DFT results

At the EAM (force field) level, Co2AgAl in P-6m2 shows a bulk elastic modulus of 127 GPa.

According to r2SCAN meta-GGA, K2MgZrS4 in P2/m has a bulk elastic modulus of 51 GPa.

At the MACE-MPA-0 (machine-learned potential) level, PdZn5 in Amm2 shows a bulk elastic modulus of 82 GPa.

According to PET-OMat-S (machine-learned potential), Hf2Fe2Cu in C2/c has a bulk elastic modulus of 149 GPa.

According to DFT (PBEsol), Ba3Be3AsP2H3 in R3 has a bulk elastic modulus of 62 GPa.

According to DFT (PBEsol), NbMoCr2C2 in P4mm has a bulk elastic modulus of 289 GPa.

At the PET-OMat-S (machine-learned potential) level, Rb2MnI6 in Fm-3m shows a bulk elastic modulus of 8 GPa.

According to r2SCAN meta-GGA, LiRuO3 in C2/m has a bulk elastic modulus of 103 GPa.

At the DFT (PBEsol) level, LaScAl4 in F-43m shows a bulk elastic modulus of 78 GPa.

According to DFT (PBEsol), CaCu2GeS4 in I-42m has a bulk elastic modulus of 67 GPa.

According to DFT (PBEsol), Nb6Mn5Ru in Immm has a bulk elastic modulus of 243 GPa.

According to MACE-MPA-0 (machine-learned potential), Ni3Al2 in Fdd2 has a bulk elastic modulus of 159 GPa.

At the PET-OMat-S (machine-learned potential) level, MgBePbGeP4 in I-4 shows a bulk elastic modulus of 63 GPa.

According to PET-OMat-S (machine-learned potential), LaEu2Al6Ge6 in P-31m has a bulk elastic modulus of 60 GPa.

According to PET-OMat-S (machine-learned potential), BaSrCa2Zn4Sn4 in C2/m has a bulk elastic modulus of 37 GPa.

At the PET-OMat-S+D3(BJ) (machine-learned potential) level, Ca2AlGeP in P2_1/m shows a bulk elastic modulus of 53 GPa.

According to DFT (PBEsol), Fr2VOF5 in I4mm has a bulk elastic modulus of 16 GPa.

According to MACE-MPA-0 (machine-learned potential), Cu2HgSnSe3S in Cm has a bulk elastic modulus of 52 GPa.

At the DFT (PBEsol) level, MoRu4Al3 in I4/mmm shows a bulk elastic modulus of 245 GPa.

At the r2SCAN meta-GGA level, KRb2Ag3O6 in P2/m shows a bulk elastic modulus of 52 GPa.

According to r2SCAN meta-GGA, K2MgZrSe3S in Pm has a bulk elastic modulus of 44 GPa.

According to DFT (PBEsol), MgTlO6I in P312 has a bulk elastic modulus of 121 GPa.

At the SevenNet-0 (machine-learned potential) level, AuSnAs in P3m1 shows a bulk elastic modulus of 61 GPa.

According to rVV10, Nb2MoVS8 in Pmm2 has a bulk elastic modulus of 52 GPa.

At the r2SCAN meta-GGA level, MgYScPd3 in I4/mmm shows a bulk elastic modulus of 103 GPa.

According to PET-OMat-S (machine-learned potential), Co2PdCu3Sn2 in Fmmm has a bulk elastic modulus of 126 GPa.

According to EAM (force field), Pt2AuAg3 in P-3m1 has a bulk elastic modulus of 149 GPa.

According to optPBE-vdW, LaNiCu2 in P63/mmc has a bulk elastic modulus of 82 GPa.

According to r2SCAN meta-GGA, Cd3ZnSe4 in I-42m has a bulk elastic modulus of 55 GPa.

According to SevenNet-l3i5 (machine-learned potential), Zr2Ir2Al3Ga in Cm has a bulk elastic modulus of 140 GPa.

According to DFT (PBEsol), V5CoPt4 in P4/mmm has a bulk elastic modulus of 266 GPa.

At the MACE-MPA-0 (machine-learned potential) level, V2MnRu3 in P4/mmm (remark: not the ground state) shows a bulk elastic modulus of 213 GPa.